Q: What does r²SCAN give for ThSiPO₂N₃ in P2₁/c?
A: The magnetic moment is 0.00 μB per atom.